Computed values

At the DFT (PBE) level, O6 Sr2 Ti1 Zr1 in #38 shows a formation energy per atom of -3.21 eV atom⁻¹.

At the DFT (PBEsol) level, S8 Sn1 W1 Zr2 in #12 shows a volume of 22.4 Å³/atom.

According to SCAN, O4 Si1 Ti1 in #164 has a directional harmonic mean hole mass ⟨1/m<sub>h</sub>*⟩⁻¹ of 1.156 mₑ.

According to PBE+U, Co1 Li3 O4 Rb2 in #72 has a volume of 14.1 Å³/atom.

According to WC, O3-LiTiS<sub>2</sub> (remark: doubtful) has a highest spin moment of any atom of 0.000 μB.

According to PET-MAD-S 1.6 (machine-learned potential), P1 Pb1 Pt2 Y1 in #129 has a lowest Γ-point phonon frequency excluding acoustic modes (imaginary reported as negative) of -51.14 1/cm.

According to MACE-MPA-0 (machine-learned potential), Ge1 Hf1 O6 Si1 in #3 (remark: without LO-TO splitting) has an ω<sub>max</sub>(Γ) of 997 1/cm.

At the DFT (r2SCAN) level, Al2 Nb1 O6 Sr1 in #155 shows a formation energy per atom of -2.94 eV atom⁻¹.

At the GFN1-xTB (tight binding) level, a 2D sheet of Mo1 S4 W1 (uniaxially strained in-plane by -0.75%, normal to a shortest lattice vector) shows an effective mass of electrons of 0.51 mₑ.

According to SevenNet-l3i5 (machine-learned potential), As3 W2 in #12 has a volume of 17.8 Å³/atom.

At the DFT (r2SCAN) level, a sheet of TiSSe (+2.4% uniaxial strain in its plane, at right angles to a shortest lattice vector, other dimensions held) shows a mean distance to the closest neighbouring atom of 2.466 Å, a distance between the outermost atomic planes of 3.061 Å, a d<sub>min</sub>(Se–first shell) of 2.574 Å and a largest Se–ligand distance in the first coordination shell of 2.581 Å.

At the DFT (PBE) level, orthorhombic Ni<sub>2</sub>Ge (under biaxial strain of +1.5% in the (010) plane, other dimensions fixed) shows a mean distance to the closest neighbouring atom of 2.410 Å, a d<sub>min</sub>(Ni–first shell) of 2.393 Å and a largest Ni–ligand distance in the first coordination shell of 2.890 Å.